Simulation summary

HSE06 predicts that the (100) surface of YScCr2O8 (I-4m2) (6.9 Å film) has a largest local spin magnetic moment μ_spin of 0.849 μB.

MACE-MPA-0 (machine-learned potential) predicts that Mn3Re3Cd2Ge4 (Cmmm) has a mean atomic volume of 17.7 A^3/atom.

PBEsol predicts that the (010) surface of LaCO (No. 12) (t_film = 5.9 Å) has a computed minimum direct band gap of 2.748 eV.

HISS gives the (010) surface of Au-In-Sn compound Au₆In₂Sn (No. 12) (t_film = 8.0 Å) (remark: doubtful: it includes the strain energy of another functional's geometry) a γ_surf of 0.32 J m-2.

r2SCAN gives Sn substituting for Sb (site 2 of 2) in Ga6P3AsSb2 (P3m1) (1 in 6) a substitutional energy of 0.67 eV.

EV93 gives the (101) surface of Tl2SeCl2Br4 (I4/m) (17.4 Å film) an IP of 6.20 eV.

PBEsol predicts that the (110) surface of YRhSb (yttrium rhodium antimonide) (No. 216) (t_film = 11.4 Å) has a computed band gap of 0.00 eV.

r2SCAN gives Sr₄Sb₂N (No. 139) a formation energy of -1.10 eV atom⁻¹.

PBEsol predicts that a neutral Nb vacancy (site 3 of 6) in Nb14PtSn (Cmmm) (32-atom cell, from the pure elements) has an E_form of 3.85 eV.

HSE06 gives the (112̄0) surface of RbMgSbBr₆ (No. 149) (t_film = 14.1 Å) an IP of 7.25 eV.

HSE06 gives the (010) surface of Sc₆Te₃SeS₂ (No. 12) (t_film = 5.8 Å) a vacuum work function of 2.97 eV.

LDA predicts that a (001)-oriented film of Ir-Rh compound IrRh₂ (ca. 11 Å thick, outermost iridium exchanged for nickel) has a density of states within about 0.2 eV of the Fermi energy of 1.506 states/eV per atom.

r2SCAN predicts that HfZr3O (Pm-3m) has a Voigt-Reuss-Hill Poisson ratio ν_VRH of 0.268, a longitudinal sound speed in the polycrystalline material of 5.309 km s⁻¹, a transverse sound velocity vt of the polycrystalline aggregate of 2.990 km s⁻¹ and an elastic Debye temperature θD of 373.4 K.

r2SCAN predicts that a neutral As antisite on the In site (As_In) in In₂Al₂P₃As (No. 42) (32-atom supercell, elemental reference states) has an E_form of 2.24 eV.

PBEsol predicts that the (112̄0) surface of Hf₂ZrC₂N (No. 156) (t_film = 4.9 Å) has a vacuum work function of 3.50 eV.

HSE06 gives Ni at the Mn position (Ni_Mn) in Ti-Mn-Fe compound Ti₃MnFe₂ (No. 123) (1-in-4 replacement) a density of states within about 0.4 eV of the Fermi energy of 0.191 states/eV per atom, a spin polarization around the Fermi energy of 15.53 %, a total magnetic moment per cell of 0.272 μB and a largest local spin magnetic moment μ_spin of 0.652 μB.

optB88-vdW predicts that the (110) surface of RhNiCuGa (F-43m) (10.2 Å film) (remark: doubtful: it includes the strain energy of another functional's geometry) has a γ_surf of 1.91 J m-2.

HISS gives La₆Pd₉Au₃Si₂Sb₁₀ (No. 3) (far configuration) a density of states within about 0.4 eV of the Fermi energy of 0.261 states/eV per atom.

SevenNet-0 (machine-learned potential) gives the (100) surface of HfCrN (hafnium chromium nitride) (No. 129) (t_film = 9.3 Å) a γ_surf of 2.11 J m-2.

vdW-DF3-opt1 predicts that the (101) surface of Ti3Ru2Pt (P4/mmm) (11.7 Å film) has a vacuum work function of 3.96 eV.

r2SCAN predicts that Sc at the Ti position (Sc_Ti) in Hf₂TiSiC₄ (No. 156) (1-in-4 replacement) has a substitutional energy of 1.34 eV.

HSE06 gives the Ta-Pd compound TaPd (No. 129) a density of states within about 0.4 eV of the Fermi energy of 0.400 states/eV per atom.

LDA predicts that MgCdSSe (No. 6) has a me* of 0.14 m_e.

r2SCAN+SOC gives the Ta-Mo-Ga compound Ta₂MoGa (No. 123) a mean atomic volume of 16.5 A^3/atom.

r2SCAN gives the (110) surface of Ir-Zn compound Ir₄Zn₅ (No. 139) (t_film = 16.9 Å) a mean NN distance of 2.596 angstrom, a slab thickness between the outermost nuclei of 15.65 angstrom and a closest atom–atom distance of 2.493 angstrom.

HSE06 predicts that the (001) surface of Rb₂PdH₂ (rubidium palladium hydride) (No. 139) (t_film = 12.7 Å) has an IP of 2.20 eV.

LDA gives ScCo₆Ge₆ (scandium cobalt germanide) (No. 191) a density of states within about 0.4 eV of the Fermi energy of 0.721 states/eV per atom.

r2SCAN predicts that Mo at the Pt position (Mo_Pt) in L12 FePt₃ (No. 221) (1-in-24 replacement) (remark: not the ground state; doubtful) has a density of states within about 0.4 eV of the Fermi energy of 0.747 states/eV per atom, a spin polarization around the Fermi energy of -35.13 %, a total magnetic moment per cell of 34.38 μB and a largest local spin magnetic moment μ_spin of 3.574 μB.

HSE06 predicts that a neutral W vacancy (site 2 of 2) in Ta2W2S3Se5 (P3m1) (48-atom cell, from the pure elements) (remark: doubtful: it includes the strain energy of another functional's geometry) has an E_form of 5.86 eV.

r2SCAN gives a neutral B interstitial in MgAu2Sn (P4/mmm) (32-atom cell) a density of states within about 0.4 eV of the Fermi energy of 0.305 states/eV per atom.

PBEsol gives Mo₄Al₃SiGe₄ (No. 44) a formation energy of -0.29 eV atom⁻¹.

PBEsol gives a (101) film of Sr6Sb3O2 (about 15 Å thick (on the ordered crystal's own axes), with N for the outermost O) a mean NN distance of 2.691 angstrom, a thickness t measured between outermost atomic centres of 14.03 angstrom and a minimum distance d_min from a substitution site to any atom in the rest of the slab of 2.336 angstrom.